Computed values

DD-r2SCANH with spin-orbit coupling run on SrTh2O4(O2) (space group P63/mmc, #194) finished: calculated VBM–CBM gap = 6.43 eV
DD-r2SCANH run on antifluorite disodium oxide finished: calculated VBM–CBM gap = 5.35 eV
DFT (PBE) run on TmZrPd4Sn2 (space group P4/mmm, #123) (remark: 4f levels left out) finished: calculated VBM–CBM gap = 0.00 eV
DFT (r2SCAN) run on thallium(I) tricyanomethanide (space group P-1, #2) finished: calculated VBM–CBM gap = 3.07 eV
DFT (r2SCAN) run on Ag4Cl5F3 (space group Pm) finished: calculated VBM–CBM gap = 0.00 eV
DFT (PBE) run on lithium tetrahydroborate (space group F-43m, #216) finished: calculated VBM–CBM gap = 6.59 eV
r2SCAN+rVV10 run on HgSeS2 (space group P-421m, #113) finished: calculated VBM–CBM gap = 0.93 eV
hybrid DFT (HSE06) run on MgBeSe2 (space group Cmmm, #65) finished: calculated VBM–CBM gap = 3.90 eV
hybrid DFT (HSE06) run on NiMnI2 (space group R3m, #160) finished: calculated VBM–CBM gap = 2.01 eV
hybrid DFT (HSE06) run on Ca3C2O5(SO4)2 (space group P2, #3) finished: calculated VBM–CBM gap = 7.11 eV
hybrid DFT (HSE06) run on KN(NH2) (space group C2/m) finished: calculated VBM–CBM gap = 2.86 eV
DFT (r2SCAN) run on SrNi3Cu2Si3 (space group Cmcm) finished: calculated VBM–CBM gap = 0.00 eV